Calculated properties

At the DFT-r2SCAN level, IrPtCuAl6 (space group P4mm) shows a V/N of 16.9 A^3/atom.